Calculated properties

[r²SCAN+rVV10] a single Si adatom on bare TiN(100): nearest N neighbor distance at the minimum-energy binding site = 1.80 Å, height above the topmost atom of the clean surface at the most stable adsorption site = 1.64 Å, net atomic charge from Bader analysis at the most stable site = 0.08 e, abs(μ_spin) on the adatom (Hirshfeld, lowest site) = 0.00 Bohr magnetons
[r²SCAN+rVV10] adsorbed Au monomer on the clean (0001) surface of beta-Si₃N₄ (remark: the surface is metastable, as it has a lower form): nearest N neighbor distance at the minimum-energy binding site = 2.17 Å, height above the topmost atom of the clean surface at the most stable adsorption site = 1.24 Å, net atomic charge from Bader analysis at the most stable site = -0.19 e, abs(μ_spin) on the adatom (Hirshfeld, lowest site) = 0.55 Bohr magnetons